Computed values

tetragonal Ni8Zn (space group I4/mmm), uniaxial [110] strain of +2%
functional: r²SCAN
average DOS within approximately ±0.2 eV of the Fermi level: 1.143 states/eV per atom
electron spin polarization in an energy window around E_F: -70.27 %
highest spin magnetic moment among all atomic sites: 0.620 Bohr magnetons

rhombohedral PdCu (space group R-3m)
functional: MEAM (force field)
ΔE relative to the CsCl-type structure: 48.30 meV per atom

cubic VPd3 (space group Pm-3m), -1% equibiaxial strain in (001)
functional: WC
remark: doubtful
average v_F: 2.102 10⁵ m/s

C12H12Br2Cl2CuN2 (space group P-1), -1.5% biaxial strain in the (001) plane
functional: r²SCAN+D3(BJ)
magnetization M: 0.0 μB per atom